the wet-etch step in which aqueous H₃O⁺ cleaves the Si-Si bond of the Si cluster model SiF₃-SiH₃ by acid hydrolysis (3 further explicit waters, etchant at 1 mol/L, associative path) was studied in r2SCAN-D4/SMD//B3LYP-D4 (remark: this method missed its lab check; probably too high, as the hydronium must stay beside the bond), where its overall free-energy barrier ΔG‡ (25 °C, largest climb from the reactants or any earlier minimum) equals 157.9 kJ mol⁻¹ and its log10 k (Eyring, per bond, k in s⁻¹, 25 °C, 1 M etchant) equals -14.9.
Within r2SCAN-D4/SMD//B3LYP-D4, F⁻-induced Si–Si bond scission in the silicon model cluster SiF₃–SiH₂F in water (3 further explicit waters, etchant at 1 mol/L, an alternative to the lowest path found, associative path) (remark: this method missed its lab check; rough, as a constrained structure stands in for a saddle) is found to have an overall free-energy barrier ΔG‡ (25 °C, largest climb from the reactants or any earlier minimum) of 72.6 kJ mol⁻¹.
Within r2SCAN-D4/SMD//B3LYP-D4, Si–N bond cleavage in water of the SiON model cluster Si(OSiH₃)(NH₂)₂–NHSiH₃ by OH⁻ accompanied by N(CH₃)₄⁺ (3 further explicit waters, etchant at 1 mol/L, its parts already together, an alternative to the lowest path found, associative path) (remark: this method missed its lab check; ωB97M-V's Si-N barriers are far below those from measured etch rates) is found to have an overall free-energy barrier ΔG‡ (25 °C, largest climb from the reactants or any earlier minimum) of 52.4 kJ mol⁻¹.
peroxyacetic acid/HF oxidation of the Si-Si bond in the silicon cluster model SiH₂F-SiH₃, in water (3 further explicit waters, etchant at 1 mol/L, its parts already together, multistep oxidation) was studied in PBE0-D3(BJ)/SMD//B3LYP-D4 (remark: this method missed its lab check), where its overall free-energy barrier ΔG‡ (25 °C, largest climb from the reactants or any earlier minimum) equals 62.7 kJ mol⁻¹ and its log₁₀(k_TST/s⁻¹) per bond (25 °C, [preassociated etchant] = 1 M) equals 1.8.
Within PBE0-D3(BJ)/SMD//B3LYP-D4, the oxidation of the Si-Si bond of SiF₂-Si by peracetic acid with HF in water, on an edge of a ten-atom silicon cage capped with H as on a (100) face (cluster model) (3 further explicit waters, etchant at 1 mol/L, its parts already together, multistep oxidation) (remark: this method missed its lab check) is found to have an overall free-energy barrier ΔG‡ (25 °C, largest climb from the reactants or any earlier minimum) of 49.1 kJ mol⁻¹ and a log₁₀(k_TST/s⁻¹) per bond (25 °C, [preassociated etchant] = 1 M) of 4.2.
Within r2SCAN-D4/SMD//B3LYP-D4, Si–Si bond scission by aqueous OH⁻ in SiF₃-Si(GeH₃)₃ (SiGe cluster model) (3 further explicit waters, etchant at 1 mol/L, associative path) (remark: this method missed its lab check) is found to have an overall free-energy barrier ΔG‡ (25 °C, largest climb from the reactants or any earlier minimum) of 52.0 kJ mol⁻¹ and a log10 k (Eyring, per bond, k in s⁻¹, 25 °C, 1 M etchant) of 3.7.
the aqueous cleavage of the Sn-O bond of Sn(OH)3-OSn(OH)3 (a cluster model of SnO2) by NH2OH (by its O) (3 further explicit waters, etchant at 1 mol/L, a path on which the metal first binds the new group) was studied in PBE0-D3(BJ)/SMD//B3LYP-D4 (remark: this method missed its lab check; the metal has fewer neighbors than in many solids, so may react far more easily than its film; the metal may hold too few waters; ωB97M-V's barriers on metals are below measured ones; forms with a further bridge, which can be much lower, were left out), where its overall free-energy barrier ΔG‡ (25 °C, largest climb from the reactants or any earlier minimum) equals 35.0 kJ mol⁻¹ and its log10 k (Eyring, per bond, k in s⁻¹, 25 °C, 1 M etchant) equals 6.7.
Within LC-ωPBE-D3(BJ)/SMD//B3LYP-D4, H₃PO₄-induced splitting of In(OH)₂(H₂O)-NH₂ (InN model cluster) at its In–N bond under aqueous conditions (3 further explicit waters, etchant at 1 mol/L, an alternative to the lowest path found, a path on which the metal first binds the new group) (remark: this method missed its lab check; the metal has fewer neighbors than in many solids, so may react far more easily than its film; the metal may hold too few waters; ωB97M-V's barriers on metals are below measured ones) is found to have an overall free-energy barrier ΔG‡ (25 °C, largest climb from the reactants or any earlier minimum) of 67.7 kJ mol⁻¹.
the aqueous cleavage of the Si-O bond of Si(OH)3-OB(OH)3⁻ (a cluster model of borosilicate glass) by H3PO4 with H3O⁺ (3 further explicit waters, etchant at 1 mol/L, its parts already together, a second alternative to the lowest path found, associative path) was studied in r2SCAN-D4/SMD//B3LYP-D4 (remark: this method missed its lab check), where its overall free-energy barrier ΔG‡ (25 °C, largest climb from the reactants or any earlier minimum) equals 56.9 kJ mol⁻¹.
the aqueous-phase attack of the HF₂⁻ ion that cleaves the Si–N bond of Si(OH)₃-NH₂ (a cluster representing silicon nitride) (no further explicit waters, etchant at 1 mol/L, associative path) was studied in r2SCAN-D4/SMD//B3LYP-D4 (remark: this method missed its lab check; with so few waters the barrier may be far off; ωB97M-V's Si-N barriers are far below those from measured etch rates), where its overall free-energy barrier ΔG‡ (25 °C, largest climb from the reactants or any earlier minimum) equals 57.3 kJ mol⁻¹ and its log10 k (Eyring, per bond, k in s⁻¹, 25 °C, 1 M etchant) equals 2.8.
Within ωB97M-V/C-PCM//B3LYP-D4, the aqueous cleavage of the Si-P bond of SiH2(OH)-PH2 (a cluster model of phosphorus-doped silicon) by water (helped by NH3) (3 further explicit waters, etchant at 1 mol/L, associative path) (remark: this method missed its lab check) is found to have an overall free-energy barrier ΔG‡ (25 °C, largest climb from the reactants or any earlier minimum) of 51.5 kJ mol⁻¹ and a log10 k (Eyring, per bond, k in s⁻¹, 25 °C, 1 M etchant) of 3.8.
Within ωB97M-V/C-PCM//B3LYP-D4, the aqueous-phase oxidation of GeH₃-SiH₃ at its Ge-Si bond by a peracetic acid/HF mixture (SiGe cluster model) (3 further explicit waters, etchant at 1 mol/L, its parts already together, one-step oxidation) (remark: this method missed its lab check; ωB97M-V's barriers for Ge and SiGe are far above those from measured etch rates) is found to have an overall free-energy barrier ΔG‡ (25 °C, largest climb from the reactants or any earlier minimum) of 132.5 kJ mol⁻¹ and a log₁₀(k_TST/s⁻¹) per bond (25 °C, [preassociated etchant] = 1 M) of -10.4.
the aqueous oxidation of the Si-Si bond of SiH(OSiH3)(SiH3)-SiH3 (a cluster model of silicon's native oxide) by ClO⁻ (3 further explicit waters, etchant at 1 mol/L, a second alternative to the lowest path found, multistep oxidation) was studied in LC-ωPBE-D3(BJ)/SMD//B3LYP-D4 (remark: this method missed its lab check; only the oxidant's O transfer was searched, and its Cl transfer may be much faster), where its overall free-energy barrier ΔG‡ (25 °C, largest climb from the reactants or any earlier minimum) equals 66.8 kJ mol⁻¹.
Within ωB97M-V/C-PCM//B3LYP-D4, the aqueous SiF₃-OSiH₃ + HF₂⁻ reaction (Si–O cleavage, SiO₂ cluster model) (4 further explicit waters, etchant at 1 mol/L, an alternative to the lowest path found, associative path) (remark: this method missed its lab check) is found to have an overall free-energy barrier ΔG‡ (25 °C, largest climb from the reactants or any earlier minimum) of 29.8 kJ mol⁻¹.
Ti–O bond rupture upon HF₂⁻ attack on the Ti-silicate model compound Ti(OSiH₃)₂(OH)-OSiH₃ in aqueous media (3 further explicit waters, etchant at 1 mol/L, a path on which the metal first binds the new group) was studied in PBE0-D3(BJ)/SMD//B3LYP-D4 (remark: this method missed its lab check; rough, as its top isn't a saddle; the metal has fewer neighbors than in many solids, so may react far more easily than its film; the metal may hold too few waters; ωB97M-V's barriers on metals are below measured ones; forms with a further bridge, which can be much lower, were left out), where its overall free-energy barrier ΔG‡ (25 °C, largest climb from the reactants or any earlier minimum) equals 39.9 kJ mol⁻¹ and its log10 k (Eyring, per bond, k in s⁻¹, 25 °C, 1 M etchant) equals 5.8.
the aqueous cleavage of the Ga-O bond of Ga(OH)2(H2O)-OIn(OH)2(H2O) (a cluster model of an oxide of In, Ga, Zn or Sn, such as IGZO or ITO) by H2O2 (keeping its O-O bond) (3 further explicit waters, etchant at 1 mol/L, a path on which the metal first binds the new group) was studied in PBE0-D3(BJ)/SMD//B3LYP-D4 (remark: this method missed its lab check; the metal has fewer neighbors than in many solids, so may react far more easily than its film; the metal may hold too few waters; ωB97M-V's barriers on metals are below measured ones; forms with a further bridge, which can be much lower, were left out), where its overall free-energy barrier ΔG‡ (25 °C, largest climb from the reactants or any earlier minimum) equals 46.3 kJ mol⁻¹ and its log10 k (Eyring, per bond, k in s⁻¹, 25 °C, 1 M etchant) equals 4.7.
Within ωB97M-V/C-PCM//B3LYP-D4, the combined attack of HF and H₃O⁺ on an YCl₂(H₂O)-OY(OH)₂(H₂O) cluster representing Y₂O₃ with Y–O bond rupture in aqueous medium (3 further explicit waters, etchant at 1 mol/L, its parts already together, a path on which the metal first binds the new group) (remark: this method missed its lab check; the metal has fewer neighbors than in many solids, so may react far more easily than its film; the metal may hold too few waters; ωB97M-V's barriers on metals are below measured ones; forms with a further bridge, which can be much lower, were left out) is found to have an overall free-energy barrier ΔG‡ (25 °C, largest climb from the reactants or any earlier minimum) of 22.1 kJ mol⁻¹ and a log₁₀(k_TST/s⁻¹) per bond (25 °C, [preassociated etchant] = 1 M) of 8.9.
Within r2SCAN-D4/SMD//B3LYP-D4, the aqueous cleavage of the Si-O bond of SiF3-OTi(OH)3 (a cluster model of a silicate of Ti) by OH⁻ (3 further explicit waters, etchant at 1 mol/L, an alternative to the lowest path found, associative path) (remark: this method missed its lab check; the metal has fewer neighbors than in many solids, so may react far more easily than its film; the metal may hold too few waters; forms with a further bridge, which can be much lower, were left out) is found to have an overall free-energy barrier ΔG‡ (25 °C, largest climb from the reactants or any earlier minimum) of 52.2 kJ mol⁻¹.
OH⁻-induced Si–Si bond breaking in water at a SiH-Si vertex of the H-passivated Si10 cage mimicking Si(111) (3 further explicit waters, etchant at 1 mol/L, associative path) was studied in LC-ωPBE-D3(BJ)/SMD//B3LYP-D4 (remark: this method missed its lab check), where its overall free-energy barrier ΔG‡ (25 °C, largest climb from the reactants or any earlier minimum) equals 76.2 kJ mol⁻¹ and its log10 k (Eyring, per bond, k in s⁻¹, 25 °C, 1 M etchant) equals -0.6.
Within r2SCAN-D4/SMD//B3LYP-D4, the rupture of the Si–N linkage of the SiF₂-NH moiety in a ring-shaped silicon nitride model cluster, SiF₂NH(SiH₂NH)₃, by the OH⁻ ion in water (3 further explicit waters, etchant at 1 mol/L, an alternative to the lowest path found, associative path) (remark: this method missed its lab check; ωB97M-V's Si-N barriers are far below those from measured etch rates) is found to have an overall free-energy barrier ΔG‡ (25 °C, largest climb from the reactants or any earlier minimum) of 54.6 kJ mol⁻¹.
Within PBE0-D3(BJ)/SMD//B3LYP-D4, the aqueous cleavage of the Si-O bond of Si(CH2CH2CF3)(CH3)2-OSiH3 (a cluster model of a silylated oxide or low-k film) by HF with H3O⁺ (3 further explicit waters, etchant at 1 mol/L, its parts already together, direct path with no adduct) (remark: this method missed its lab check) is found to have an overall free-energy barrier ΔG‡ (25 °C, largest climb from the reactants or any earlier minimum) of 89.1 kJ mol⁻¹ and a log₁₀(k_TST/s⁻¹) per bond (25 °C, [preassociated etchant] = 1 M) of -2.8.
Within LC-ωPBE-D3(BJ)/SMD//B3LYP-D4, Ge–Si bond oxidation in GeHF₂-SiH₃ (SiGe cluster model) by aqueous H₂O₂ (3 further explicit waters, etchant at 1 mol/L, multistep oxidation) (remark: this method missed its lab check; ωB97M-V's barriers for Ge and SiGe are far above those from measured etch rates) is found to have an overall free-energy barrier ΔG‡ (25 °C, largest climb from the reactants or any earlier minimum) of 109.3 kJ mol⁻¹ and a log10 k (Eyring, per bond, k in s⁻¹, 25 °C, 1 M etchant) of -6.4.
aqueous-phase Si–C scission by H₃PO₄ in the Si(OH)₂F-CH₂SiH₃ cluster model of SiC or SiCO (3 further explicit waters, etchant at 1 mol/L, associative path) was studied in LC-ωPBE-D3(BJ)/SMD//B3LYP-D4 (remark: this method missed its lab check), where its overall free-energy barrier ΔG‡ (25 °C, largest climb from the reactants or any earlier minimum) equals 158.3 kJ mol⁻¹ and its log10 k (Eyring, per bond, k in s⁻¹, 25 °C, 1 M etchant) equals -14.9.
the reaction in which OH⁻ cleaves the Nb–N bond of NbO(OH)₂-NHNbO(OH)₂, a model fragment of an oxidised niobium nitride surface, in an aqueous medium (3 further explicit waters, etchant at 1 mol/L, hydrolysis) was studied in ωB97M-V/SMD//B3LYP-D4 (remark: this method missed its lab check; the metal has fewer neighbors than in many solids, so may react far more easily than its film; the metal may hold too few waters; ωB97M-V's barriers on metals are below measured ones; forms with a further bridge, which can be much lower, were left out), where its overall free-energy barrier ΔG‡ (25 °C, largest climb from the reactants or any earlier minimum) equals 25.6 kJ mol⁻¹ and its log10 k (Eyring, per bond, k in s⁻¹, 25 °C, 1 M etchant) equals 8.3.